compound & space group & system & theory & result \\
\hline
FeTiSb & - & (110)-oriented film, around 8 angstroms thick, outermost titanium swapped out for scandium & PBEsol & N(E) within ~0.2 eV of E$_F$ 1.035 states/eV per atom; spin polarization ratio near the Fermi energy -1.04 %; maximum local spin moment 1.119 Bohr magnetons \\
TaWMo3 & Cm & (010) surface, 8.9 Å film & PBEsol & N(E) within ~0.2 eV of E$_F$ 0.783 states/eV per atom \\
hcp copper & - & - & PBE & N(E) within ~0.2 eV of E$_F$ 0.321 states/eV per atom \\
WP & I41md & (110) surface, 3.4 Å film & PBEsol & N(E) within ~0.2 eV of E$_F$ 1.052 states/eV per atom \\